Simulation summary

We ran PBEsol on a neutral missing P atom (site 6 of 6) in Ga3Al5P8 (#38) (32-atom supercell) and found that its calculated gap between filled and empty levels is 0.000 eV.
We ran SevenNet-l3i5 (machine-learned potential) on the (1 1 0) surface plane of Mg4ZrAg5 (#123) (8.9-Å-thick slab) and found that its surface energy is 0.8 J/m2.
We ran r2SCAN on the (110) surface of YNpSb2 (P4/mmm) (6.1 Å film) and found that its net moment is 1.0 μB/atom.
When CoTeS2 (#166) is calculated with r2SCAN+rVV10, the energy of formation is -0.4 eV/atom.
We ran HSE06 on Mg4CuIn (#15) and found that its density of states within about 0.4 eV of the Fermi level is 0.306 states/eV per atom.
We ran PET-OMat-S (machine-learned potential) on Hf2ZrAuN (#123) and found that its elastic Debye temperature is 305.8 K.
We ran PBEsol on HfPd2Au (#123) and found that its bulk modulus is 183 GPa.
When the (0 1 0) surface plane of arsenopyrite-type FeAsSe (5.8-Å-thick slab) is calculated with LDA, the ionization energy is 4.8 eV.
We ran PBEsol on Hf6ZrTi2 (#191) (remark: without LO-TO splitting) and found that its top optical phonon is 224 cm-1.
We ran r2SCAN+rVV10 on Ta2MoCrN4 (#187) and found that its density of states within about 0.2 eV of the Fermi level is 0.428 states/eV per atom.
We ran PET-OMat-S (machine-learned potential) on a neutral missing B atom (site 1 of 2) in CaCr2B6 (#71) (27-atom host supercell, chemical potentials taken from the elemental phases) and found that its defect formation energy is 1.9 eV.
When Sb on the Te site (site 2 of 4) in Hg2ZnSTe2 (#8) (on 1 of 12 sublattice sites) is calculated with MS-B86bl (remark: doubtful: it includes the strain energy of another functional's geometry), the substitution energy is 0.9 eV.
We ran PBEsol+DMFT on a (001) film of CrIr2 (about 8 Å thick ({0001} on the underlying hexagonal axes), with Au for the outermost Ir) and found that its largest lasting moment of a d shell in the paramagnet is 3.436 μB and its largest instantaneous moment of a d shell is 3.708 μB.
We ran r2SCAN on SrAgAuSiTe3Se (P1) and found that its mean distance from Au to its 5 nearest neighbours is 2.940 Å.
When Ir3PtB8 (#42) is calculated with PET-OMAD-S (machine-learned potential), the energy of formation is -0.1 eV/atom.
When the (0 0 1) surface plane of Pt5Pd4 (#71) (17.5-Å-thick slab) is calculated with MS-PBEl, the density of states within about 0.2 eV of the Fermi level is 1.835 states/eV per atom.
When Pd on the Co site in a sheet of CoO2 (on 1 of 12 sublattice sites) is calculated with r2SCAN+rVV10, the work function is 8.0 eV.
When the (1 0 0) surface plane of LaIr2Al2 (#129) (6.4-Å-thick slab) is calculated with r2SCAN, the work function is 4.0 eV.
We ran r2SCAN on Ge on the Sb site in CaFe4Sb12 (#204) (on 1 of 24 sublattice sites) (remark: doubtful: the cells may be in different spin or electronic states, so their differences needn't come from the stated change) and found that its spin polarisation near the Fermi level is -40.93 %, its net spin moment of the cell is 4.412 μB and its largest spin moment on one atom is 1.388 μB.
When the (0 1 0) surface plane of Y2ZnSn (#11) (8.4-Å-thick slab) is calculated with HSE06, the work function is 3.2 eV.
We ran PBEsol on the (1 1 0) surface plane of CaSc4Pd5 (#123) (9.4-Å-thick slab) and found that its surface energy is 1.2 J/m2.
We ran r2SCAN on the (11-20) surface plane of Zr2Ni4ZnAl (#164) (10.1-Å-thick slab) and found that its work function is 4.3 eV.
We ran PBEsol on Li5AgV2S6Se2 (#8) and found that its onset of strong absorption (10 per μm) is 2.232 eV, its reflectance at 589 nm is 21.83 %, its refractive index at 589 nm is 2.715, its extinction coefficient at 589 nm is 0.304, its refractive index at 193 nm is 1.780 and its extinction coefficient at 193 nm is 0.719.
We ran EAM (force field) on the (1 1 0) surface plane of Ti3MoNi2 (#123) (6.6-Å-thick slab) and found that its surface energy is 1.7 J/m2.